Simulation summary

Task: estimate the Stillinger-Weber (force field) result for Cd4HgS5 in R3m.
Answer: bulk modulus 62 GPa

Task: estimate the PET-OMat-S (machine-learned potential) result for TiVSi4 in Amm2.
Answer: frequency of the lowest Γ-point optical mode (negative values denote imaginary frequencies) 173.5 cm^-1